When Co₂RuPd₂Si₅ (P4mm, no. 99) is calculated with DFT (PBEsol), the mean atomic volume is 12.2 Å³/atom.